DFT results

According to RPBE on rescaled rev-vdW-DF2 geometries, inward diffusion of B at the Si-terminated C49-TiSi2(021) surface (axes a < c < b, 1.2 B atoms/nm², from its most stable site on the surface to that up to 2.37 Å deep) (remark: not checked against measurements; the real surface would probably be partly covered by its own adatoms; the saddle leads to a state with a displaced host atom) has an overall ΔE‡ (no ZPE correction) of 1.42 eV.

According to rev-vdW-DF2, an ordered monolayer of the carboxylic acid C11H5F17O2 (R-COOH → RCOO* + H*, R = 1H,1H,2H,2H-perfluorodecyl, H* on a surface anion) on bare GaN(10-10) (remark: this kind of calculation missed its lab check) has a surface density that minimises the energy per adsorbed molecule (2.03, 2.43 and 3.04 compared) of 3.04 molecules/nm².

At the PBEsol on HSE06 geometries level, a defect pair of an O vacancy defect and a Zr dopant on a La site in hexagonal lanthana (charge +2, spin 1/2, on the O site with 4 La at a mean 2.39 Å, about C3v symmetry, nucleus: Zr with 6 O at 2.14 to 2.18 Å, part of the defect, 4.04 Å from the atom with the most spin) (remark: hardly checked against measurements for such a metal; the isotropic part lacks core polarization) shows a ⁹¹Zr dipolar hyperfine term T (A∥ = a_iso + 2T) of -2.18 MHz.

According to HISS, an O vacancy with added 2 F near the interface of orthorhombic Hf0.5Zr0.5O2(100) on amorphous Al2O3 (0.0 Å into the amorphous Al2O3 from interface 1) (remark: one site in one model; a lower structure may be missing; not checked against measurements) has a binding energy (positive if bound) relative to 2 free F atoms (Fermi level at mid-gap of orthorhombic Hf0.5Zr0.5O2) of 8.31 eV.